CrNiP2 in P21/m / r²SCAN / ΔE_f -0.47 eV atom⁻¹
tetragonal K2MnAs in P4/nmm / r²SCAN / ΔE_f -0.47 eV atom⁻¹
monoclinic Li4MgWO6 in C2 / r2SCANh / ΔE_f -2.48 eV atom⁻¹
monoclinic MnGeF8 in C2/c / r2SCAN+U / ΔE_f -2.49 eV atom⁻¹